Sc8C5 (C2/m), (100) surface / r2SCAN+rVV10 / surface energy: 1.49 J m⁻²
CaAuIn(210) surface (Pnma) / r2SCAN+rVV10 / surface energy: 0.92 J m⁻²
InAl2P3(021) surface (Cc) / r2SCAN / surface energy: 1.11 J m⁻²
La2NbO5 (Pnma), (210) surface / r2SCAN (remark: perhaps lowered by a distortion) / surface energy: 0.56 J m⁻²
Ni2TiSi (P63/mmc), (0001) surface, no spin / r2SCAN / surface energy: 2.36 J m⁻²
MnFeB(110) surface (Fmmm) / r2SCAN / surface energy: 2.41 J m⁻²
ZrNiBi(110) surface (F-43m), non-spin-polarized / r2SCAN+rVV10 / surface energy: 1.09 J m⁻²
Nd2CuIn3(0001) surface (P3m1) / r2SCAN / surface energy: 1.12 J m⁻²
Co3Ru4(10-11) surface (R-3m) / r2SCAN / surface energy: 2.50 J m⁻²
YSbSe3 (P21/m), (001) surface / r2SCAN / surface energy: 0.04 J m⁻²
Ca7Ta12SiO38(10-10) surface (R3) / r2SCAN (remark: may be polar) / surface energy: 0.88 J m⁻²
LaPt5 (P6/mmm), (11-20) surface / r2SCAN / surface energy: 1.74 J m⁻²